Simulation summary

## MoS₂, primary S recoil, 2H polytype, bonded to 3 Mo, 150-atom cell at 0 K, at r2SCAN+rVV10's lattice, kicked along [-1 0.24 0.76 0.03], 38° from pointing at a bonded neighbour, on a line that passes 0.9 Å from the S atom 3.0 Å ahead, one trajectory after a recoil of 18.8 eV
r2SCAN molecular dynamics results
kinetic energy of the primary knock-on atom at 442.89 fs: 0.07 eV

## GaP in F4̄3m, No. 216, primary Ga recoil, bonded to 4 P, 144-atom cell at 0 K, kicked about 3° off [110], 38° from pointing at a bonded neighbour, on a line that passes 0.2 Å from the Ga atom 3.9 Å ahead, one trajectory after a recoil of 14.3 eV
r2SCAN molecular dynamics results
kinetic energy of the primary knock-on atom at 6.61 fs: 13.37 eV
kinetic energy of the primary knock-on atom at 8.46 fs: 12.78 eV
kinetic energy of the primary knock-on atom at 12.3 fs: 11.26 eV
kinetic energy of the primary knock-on atom at 18.58 fs: 9.01 eV
kinetic energy of the primary knock-on atom at 25.54 fs: 7.63 eV
kinetic energy of the primary knock-on atom at 38.59 fs: 5.27 eV

## Si2N2O, recoiling Si atom, sinoite structure, axes c < b < a, bonded to 3 N and 1 O, 200-atom cell at 0 K, kicked along [-1 0.3 -0.33], 23° from pointing at a bonded neighbour, on a line that passes 0.6 Å from the O atom 1.5 Å ahead, one trajectory after a recoil of 32.6 eV
r2SCAN molecular dynamics results
kinetic energy of the primary knock-on atom at 3.76 fs: 21.81 eV
kinetic energy of the primary knock-on atom at 5.33 fs: 13.65 eV
kinetic energy of the primary knock-on atom at 8.01 fs: 8.32 eV
kinetic energy of the primary knock-on atom at 11.59 fs: 6.16 eV
kinetic energy of the primary knock-on atom at 16.57 fs: 4.39 eV
kinetic energy of the primary knock-on atom at 24.46 fs: 2.81 eV

## InP in F-43m, recoiling P atom, bonded to 4 In, 144-atom cell at 0 K, kicked about 3° off [111], 68° from pointing at a bonded neighbour, on a line that passes 2.2 Å from the In atom 4.4 Å ahead, one trajectory after a recoil of 9.09 eV
r2SCAN molecular dynamics results
kinetic energy of the primary knock-on atom at 4.31 fs: 8.70 eV
kinetic energy of the primary knock-on atom at 5.84 fs: 8.45 eV
kinetic energy of the primary knock-on atom at 8.96 fs: 7.89 eV
kinetic energy of the primary knock-on atom at 12.2 fs: 7.37 eV
kinetic energy of the primary knock-on atom at 17.26 fs: 6.70 eV
kinetic energy of the primary knock-on atom at 26.29 fs: 5.45 eV